DFT results

TaWV2Ge2 in P4mm; mBEEF (remark: doubtful: the cell and its end members may not have kept one structure); mixing energy relative to TaVGe and WVGe in the P4/nmm structure: 4.737 meV per atom
Ta3WV4Ge4 in I4mm; MACE-MPA-0 (machine-learned potential) (remark: doubtful: the cell and its end members may not have kept one structure); mixing energy relative to TaVGe and WVGe in the P4/nmm structure: 4.576 meV per atom